DFT results

With HSE, we obtain for Al on Si's site next to interstitial Cr in diamond cubic Si (Fd-3m) (in its lowest form at each charge) a transition level above valence band (+1/0) of 0.29 eV, a pressure coefficient of the transition level's height above the valence band (+1/0) of 2 meV/GPa and a pressure coefficient of the transition level's depth below the conduction band (+1/0) of -20 meV/GPa.
With r²SCAN+rVV10, we obtain for the Se_S–V_S complex with the vacancy across the layer in free-standing monolayer 2H-MoS₂ (remark: such values missed their lab check) a transition level above valence band (0/-1) of 1.55 eV, a transition level below conduction band (0/-1) of 0.21 eV and a transition level relative to the vacuum level (0/-1) of -4.61 eV.
Calculations on a Co dopant on a Ge site in tetragonal GeO₂ (net spin 0 μB at charge -1 and 1 μB at charge -2, in a metastable form at charge -2) with DD-r²SCAN (remark: a lower electronic state was found) yield a transition level above valence band (-1/-2) of 4.05 eV and a transition level below conduction band (-1/-2) of 0.95 eV.
With HSE, we obtain for the F interstitial in Bi₃SbTe₆ (R3̄m) (an ordered alloy) (remark: a lower state may be missing; spin-orbit coupling matters here, and is left out; this method missed its lab check) a transition level above valence band (+1/-1) of 0.15 eV and a transition level below conduction band (+1/-1) of 0.57 eV.